Formula & Symmetry & Case & Theory & Remark & Result \\
\hline
CsRbK$_{4}$Te$_{2}$H$_{2}$ & I4/mmm & - & r²SCAN & - & E$_{f}$ -0.84 eV per atom \\
Cs6OTe2 & P-3m1 & - & HSE & - & calculated band gap 2.61 eV \\
MgZrRhIn & F-43m & - & HSE & - & calculated band gap 0.00 eV \\
Zr$_{2}$CSb & P6$_{3}$/mmc & - & r²SCAN & - & cell volume per atom 18.0 Å³/atom \\
V2Ni & Fmmm & +1% biaxial strain in the (010) plane & LDA & - & DOS within ~0.2 eV of E$_{F}$ 1.014 states/eV per atom; average band velocity magnitude at E$_{F}$ 3.319 10⁵ m/s; E$_{strained}$ − E$_{unstrained}$ 2.480 meV/atom; average in-plane stress (tensile positive) 3.142 GPa \\
orthorhombic silicon disulfide & Ibam & - & HSE06+D3 & - & calculated band gap 4.04 eV \\
ZrIr & Cmcm & - & HSE & - & calculated band gap 0.00 eV \\
MgPtPdSn & Pmmm & - & optB88-vdW & doubtful: it includes the strain energy of another functional's geometry & E$_{f}$ -0.44 eV per atom \\